Calculated properties

rubidium manganese fluoride Rb₄Mn₃F₁₁ (space group Cmmm) by r2SCAN+U → net spin moment 0.0 Bohr magnetons per atom
potassium platinum phosphide KPt₄P (space group P1̄), no spin by r2SCAN → volumetric mass density 9.19 g/cm³, E_coh per atom 4.80 eV per atom, electronic DOS g(EF) 0.274 per eV per atom
calcium tantalum fluoride CaTaF₇ (space group Imma) by r2SCAN, on the structure from HSE06 → high-frequency dielectric constant calculated with r2SCAN 1.70
CaMgSi2As4 (space group I-4) by GW (G₀W₀@r2SCAN) → computed band gap Eg 1.6 eV
CoSI (space group F-43m) by r2SCAN+rVV10 → E_form -0.3 eV per atom
Rb2FeF4 (space group I4/mmm) by r2SCAN+U → volume 17 Å^3/atom
thallium tin chloride Tl₂SnCl₆ (space group Fm3̄m) by r2SCAN+rVV10, under hydrostatic pressure → bulk modulus from hydrostatic compression 23 GPa
sodium lithium antimonide NaLi₂Sb (space group Fm3̄m) by r2SCAN → B0 31 GPa
Cs2HBr (space group R-3m) by r2SCAN → computed direct band gap 3.58 eV
rubidium copper iron oxide Rb₂CuFeO₄ (space group I4̄) by PBE → highest magnetic moment on any atom 2.35 μ_B, spontaneous magnetization 0.26 T, magnitude of the spin polarisation of the Fermi-level density of states 100 %, magnetic energy difference ΔE = E_other − EFM (lowest-energy other order) 67 meV per magnetic atom
Eu3SiO5 (space group P63mc) by r2SCAN → volumetric mass density 6.73 g/cm³, E_coh per atom 5.97 eV per atom
stannite Cu₂HgSiTe₄ by HSE06 → computed direct band gap 0.88 eV
SiAs2 (space group P-3m1) by r2SCAN+rVV10 → volumetric mass density 5.42 g/cm³, energy relative to competing phases 261 meV per atom, E_coh per atom 3.49 eV per atom, electronic DOS g(EF) 0.40 per eV per atom [lab value: SiAs2 (Pbam): density 4.3 g/cm³]
Eu2O2Br (space group C2/m) by PBE → volumetric mass density 6.51 g/cm³, energy relative to competing phases -128 meV per atom, E_coh per atom 5.06 eV per atom, electronic DOS g(EF) 2.05 per eV per atom
lithium actinium zirconium oxide LiAcZrO₄ (space group P4/nmm) by r2SCAN → net spin moment 0.0 Bohr magnetons per atom
MnRh intermetallic (space group Pm3̄m) by r2SCAN (remark: the magnetic order is undecided) → highest magnetic moment on any atom 3.89 μ_B, spontaneous magnetization 0.00 T, magnitude of the spin polarisation of the Fermi-level density of states 0.0 %, magnetic energy difference ΔE = E_other − EFM (lowest-energy other order) -1 meV per magnetic atom [lab value: MnRh (tetragonal CuAu (L1_0) type, P4/mmm): ordered moment 2.3 μB (for Mn, 77 K, neutron diffraction)]